First-principles data

rev-vdW-DF2 run on the reaction AlHCl2* → AlCl2* + H* on Al-terminated Al3Ti(110) finished: Al-H bond length in the transition state (breaking bond) = 2.85 Å, imaginary frequency of the transition state (magnitude, rigid slab) = 483 cm-1, net QTAIM charge on the adsorbate in the transition state = -1.44 e, ZPVE correction to the forward barrier height = -0.07 eV
rev-vdW-DF2 run on the reaction AlH(CH3)2Cl* → Al(CH3)2Cl* + H* on Al/Rh-terminated RhAl(110) finished: Al-H bond length in the transition state (breaking bond) = 2.42 Å, imaginary frequency of the transition state (magnitude, rigid slab) = 143 cm-1, net QTAIM charge on the adsorbate in the transition state = -0.06 e, ZPVE correction to the forward barrier height = -0.03 eV
rev-vdW-DF2 run on the reaction AlH3* → AlH2* + H* on Al/Ir-terminated IrAl(110) finished: Al-H bond length in the transition state (breaking bond) = 2.79 Å, imaginary frequency of the transition state (magnitude, rigid slab) = 408 cm-1, net QTAIM charge on the adsorbate in the transition state = 0.93 e, ZPVE correction to the forward barrier height = -0.06 eV
rev-vdW-DF2 run on the reaction AlH(CH3)* → Al(CH3)* + H* on Al-terminated θ-CuAl2(001) (remark: the surface itself rearranges) finished: Al-H bond length in the transition state (breaking bond) = 3.47 Å, imaginary frequency of the transition state (magnitude, rigid slab) = 61 cm-1, net QTAIM charge on the adsorbate in the transition state = -0.31 e, ZPVE correction to the forward barrier height = -0.06 eV
rev-vdW-DF2 run on the reaction AlHF* → AlF* + H* on Ru(0001) finished: Al-H bond length in the transition state (breaking bond) = 2.40 Å, imaginary frequency of the transition state (magnitude, rigid slab) = 418 cm-1, net QTAIM charge on the adsorbate in the transition state = 0.79 e
rev-vdW-DF2 run on reaction AlH(Cp)* → Al(Cp)* + H* on Al/Sc-terminated Al3Sc(111) finished: Al-H bond length in the transition state (breaking bond) = 2.05 Å, imaginary frequency of the transition state (magnitude, rigid slab) = 333 cm-1, net QTAIM charge on the adsorbate in the transition state = -0.45 e, ZPVE correction to the forward barrier height = -0.08 eV
rev-vdW-DF2 run on AlH(a) → Al(a) + H(a) dissociation step on the W(110) facet finished: Al-H bond length in the transition state (breaking bond) = 1.92 Å, imaginary frequency of the transition state (magnitude, rigid slab) = 328 cm-1, net QTAIM charge on the adsorbate in the transition state = 0.27 e, ZPVE correction to the forward barrier height = -0.04 eV
rev-vdW-DF2 run on elementary step AlH2(N(CH3)3)* → AlH(N(CH3)3)* + H* over the Cu(111) slab finished: Al-H bond length in the transition state (breaking bond) = 2.16 Å, imaginary frequency of the transition state (magnitude, rigid slab) = 361 cm-1, net QTAIM charge on the adsorbate in the transition state = 0.71 e, ZPVE correction to the forward barrier height = -0.07 eV
rev-vdW-DF2 run on AlH3Cl_ad → AlH2Cl_ad + H_ad on Al-terminated γ-TiAl (110) finished: Al-H bond length in the transition state (breaking bond) = 2.30 Å, imaginary frequency of the transition state (magnitude, rigid slab) = 426 cm-1, net QTAIM charge on the adsorbate in the transition state = -1.96 e, ZPVE correction to the forward barrier height = -0.07 eV
rev-vdW-DF2 run on reaction AlH2(iPr-amd)* → AlH(iPr-amd)* + H* on Al/Co-terminated CoAl(110), iPr-amd: N,N'-diisopropylacetamidinate finished: Al-H bond length in the transition state (breaking bond) = 2.33 Å, imaginary frequency of the transition state (magnitude, rigid slab) = 446 cm-1, net QTAIM charge on the adsorbate in the transition state = 0.45 e
rev-vdW-DF2 run on AlH3* dissociation to AlH2* + H* at the (111) surface of nickel (remark: a reactant or product has no intact minimum; further bonds break past the saddle) finished: Al-H bond length in the transition state (breaking bond) = 1.97 Å, imaginary frequency of the transition state (magnitude, rigid slab) = 430 cm-1, net QTAIM charge on the adsorbate in the transition state = 0.46 e, ZPVE correction to the forward barrier height = -0.05 eV
rev-vdW-DF2 run on reaction AlH(EtCp)* → Al(EtCp)* + H* on Al-terminated RuAl(100) finished: Al-H bond length in the transition state (breaking bond) = 2.58 Å, imaginary frequency of the transition state (magnitude, rigid slab) = 72 cm-1, net QTAIM charge on the adsorbate in the transition state = -0.85 e, ZPVE correction to the forward barrier height = -0.04 eV